DFT results

Compound	Symmetry	Theory	Density of states within about 0.4 eV of the Fermi level [states/eV per atom]
Ti3GeN2	#194	r²SCAN	0.439